DFT results

With r²SCAN, we obtain for LuBeAl20B41 (P-6) a volume of 8.6 Å³/atom.
With GGA-PBEsol, we obtain for Ac3Mg3Ni2Zn (P-62m) a net magnetization of 0.00 Bohr magnetons per atom.
Calculations on Ca2Eu(BO3)2 (C2/c) with r²SCAN yield a B_0 of 93 GPa.
Calculations on SrCaLaCu2ZnSi3 (Ama2) with r²SCAN yield a volume of 21.8 Å³/atom.
With r²SCAN, we obtain for Li2MgZnP2 (I-42d) a static dielectric constant for point-charge screening of 13.0.
Calculations on Ag2BeGeO4 (I-4) with HSE yield a calculated minimum direct band gap of 2.52 eV, a calculated SOC-corrected band gap of 2.17 eV, a density ρ of 6.32 g/cc and a formation energy with respect to competing phases of 24 meV per atom.
With r²SCAN, we obtain for the Cs2Cu2ThS4(100) surface (Pnnm) a surface energy of 0.28 J/m².
With r²SCAN, we obtain for the (010) surface of SrY9Ga2S8 (P2/m) a ΔE_ads of undissociated NH3 at the r²SCAN level of -0.88 eV.
With r2SCAN+U, we obtain for cubic BaFeO3 (Pm-3m) an E_f of -2.16 eV per atom.
Calculations on CaMgAl4O8 (P21/m) with HSE yield a calculated minimum direct band gap of 7.09 eV, a density ρ of 3.98 g/cc and a formation energy with respect to competing phases of 85 meV per atom.
With HSE, we obtain for Cu2GaAlO4 (Pc) a volume of 11.5 Å³/atom.
Calculations on the (021) surface of Nb3W2Si3C (C2/m) with r2SCAN+rVV10 yield a surface energy of 2.59 J/m².